First-principles data

| compound | space group | system | functional | remark | result |
|---|---|---|---|---|---|
| diamond cubic Si | Fd-3m | C on Si's site next to Sb on Si's site, charge 0, C3v symmetry, atom: the defect's C, with 3 Si as neighbours | r2SCAN meta-GGA | - | Einstein frequency along the stiffest axis (all other atoms fixed) 628 cm-1; single-atom vibrational frequency along the axis of intermediate stiffness with all other atoms frozen 617 cm-1; Einstein wavenumber along the softest principal axis (all other atoms fixed) 275 cm-1 |
| OH-terminated amorphous Al2O3 (7.2 OH nm⁻²) | - | MoO2Cl2 adsorbed on a full inhibitor layer of CF3COOH (bound by CF3COOH + OH* → C2O2F3* + H2O; 3.6 per nm²), in-plane cell area 1.11 nm² | transition-state theory on ωB97M-V//r2SCAN+rVV10 | not checked against measurements; one patch of a glass that a learned potential made; the slab has a lower form; with estimated vibrations | activation energy of non-dissociative desorption at 400 °C (Arrhenius) 0.76 eV; log10[k_des,mol (s⁻¹)] at 250 °C 10.4; log10[k_des,mol (s⁻¹)] at 400 °C 12.1; log10[k_des,mol (s⁻¹)] at 550 °C 13.1 |
| adsorbate-free Rh (111) facet | - | C atom (in C4H4S; bonded to H and 2 C, and to Rh of the surface; one of 2 alike) of reacted thiophene (rearranged), adsorption density 1.01 nm⁻² | r2SCAN ΔSCF on r2SCAN+rVV10 geometries | not checked against measurements; other products may be lower | core-level C 1s binding-energy shift (relative to C bonded to H and 2 C in gaseous thiophene, after adding the adsorbate-free surface's work function) -1.20 eV; initial-state part of the C 1s shift (relative to C bonded to H and 2 C in gaseous thiophene, after adding the adsorbate-free surface's work function) 1.76 eV; final-state (screening) part of the C 1s shift (relative to C bonded to H and 2 C in gaseous thiophene, after adding the adsorbate-free surface's work function) -2.96 eV |
| adlayer of chd on Ru(10-15) | - | 1.35 nm² cell, chd: 1,3-cyclohexadiene | optB88-vdW//rev-vdW-DF2 | not checked against measurements; at best metastable in rev-vdW-DF2 | E_ads per adsorbate at 2.2 nm⁻² (average, negative = bound) -2.57 eV |